DFT results

With DD-r2SCAN + one-dimensional multiphonon theory with HSE06 coupling, we obtain for La-site Sb (SbLa) in A-type lanthanum oxide (net magnetization 0 μB (q = +2), 1 μB (q = +1), metastable geometry for q = +1) (remark: one charge is never the lowest (negative U); one vibration describes it poorly; from an extrapolated curve; other routes probably dominate; depends on where the coupling is taken; such values missed their lab check badly, and real capture can be far faster) a direct multiphonon electron capture cross-section at 300 K, charge state +2 of 7.2e-16 cm².

Calculations on the reaction Si-O + CH3OH → Si-OCH3 + H-O of one molecule with one Si-O bond in BPSG with an atomic ratio B:P:Si = 3:2:14 (modeled as Si28B6P4O75) (one bond chosen as representative, 1.6 Å long, coordination 4 O at the attacked Si and 2 Si at the leaving O, angle at that O 138°) with rev-vdW-DF2 on r2SCAN+rVV10 geometries (remark: barely checked against measurements; the glass is a bond-switching model; probably about 0.2 eV too low, to judge by coupled cluster on molecules; a higher saddle may lie on the way) yield a TS energy (relative to the isolated molecule and bare glass) of 1.76 eV and a transition-state energy above the molecule's lowest state beside the bond of 1.45 eV.